Calculated properties

1. trigonal RbPtO₆I (P312): HSE06 lattice constant a 5.165 Å, lattice constant c 6.445 Å
2. trigonal Cd₄Hg₂SeTe₅ (P3m1): r2SCAN lattice constant a 4.595 Å, lattice constant c 22.46 Å
3. tetragonal CaSn₂S₃ (I4/mmm), indium replacing tin (In(Sn)), 1 in 10: r2SCAN lattice constant a 4.072 Å, lattice constant c 17.43 Å, mean distance from the doped site to its 6 nearest neighbours 2.885 Å, change in volume per atom -0.617 %
4. TaCo2Al (Fm-3m), Fe substituting for Al, 1 in 8: r2SCAN lattice constant a 5.924 Å, mean distance from the doped site to its 8 nearest neighbours 2.532 Å, change in volume per atom 0.153 %
5. rhombohedral In₃GaAl₂N₆ (R3), silicon replacing gallium (Si(Ga)), 1 in 4: r2SCAN lattice constant a 5.740 Å, lattice constant c 16.47 Å, mean distance from the doped site to its 4 nearest neighbours 1.820 Å, change in volume per atom -0.309 %
6. orthorhombic tungsten trioxide (Pbcn), ruthenium replacing tungsten (Ru(W)), 1 in 8: r2SCAN lattice constant a 7.453 Å, lattice constant b 7.691 Å, lattice constant c 7.334 Å, mean distance from the doped site to its 6 nearest neighbours 1.910 Å, change in volume per atom -3.532 %
7. Ag2Cu (P-3m1), Au substituting for Ag (site 2 of 3), 1 in 24: r2SCAN lattice constant a 2.831 Å, lattice constant c 20.09 Å, mean distance from the doped site to its 12 nearest neighbours 2.874 Å, change in volume per atom 0.083 %
8. orthorhombic Hg₃ZnS₂Se₂ (Pmm2), iodine replacing sulfur (I(S)) (next to 4 Hg), 1 in 8: r2SCAN lattice constant a 4.178 Å, lattice constant b 8.515 Å, lattice constant c 6.018 Å, mean distance from the doped site to its 4 nearest neighbours 3.078 Å, change in volume per atom 3.344 %
9. monoclinic TaW₃Mo₃N₇ (Cm): r2SCAN lattice constant a 7.566 Å, lattice constant b 2.874 Å, lattice constant c 13.18 Å
10. tetragonal Sr₈Sb₅Te (I-4), barium replacing strontium (Ba(Sr)) (site 1 of 2), 1 in 16: r2SCAN lattice constant a 10.03 Å, lattice constant c 10.05 Å, mean distance from the doped site to its 9 nearest neighbours 3.636 Å, change in volume per atom 1.098 %
11. orthorhombic AgPS (Pnma), selenium replacing sulfur (Se(S)), 1 in 8: r2SCAN lattice constant a 12.04 Å, lattice constant b 3.551 Å, lattice constant c 5.899 Å, mean distance from the doped site to its nearest neighbour 2.232 Å, change in volume per atom 1.073 %
12. Pt2AuCu9 (P4/mmm): r2SCAN lattice constant a 3.706 Å, lattice constant c 11.06 Å
13. triclinic TiGeSe₆ (P-1): r²SCAN+D3(BJ) lattice constant a 3.567 Å, lattice constant b 6.864 Å, lattice constant c 16.11 Å
14. rhombohedral Y₂MnSnO₆ (R3): r2SCAN lattice constant a 5.586 Å, lattice constant c 14.51 Å
15. B11 TiAu, palladium replacing titanium (Pd(Ti)), 1 in 16: r2SCAN lattice constant a 3.334 Å, lattice constant c 6.056 Å, mean distance from the doped site to its 14 nearest neighbours 3.005 Å, change in volume per atom -0.001 %
16. orthorhombic Mg₂PdO₄ (Imma), beryllium replacing magnesium (Be(Mg)) (6-fold site), 1 in 16: r2SCAN lattice constant a 5.886 Å, lattice constant b 6.019 Å, lattice constant c 8.485 Å, mean distance from the doped site to its 6 nearest neighbours 1.903 Å, change in volume per atom -1.492 %